DFT results

1. Ag₃NaBr₃I (space group P4/mmm): PBE0 bulk modulus B 32 GPa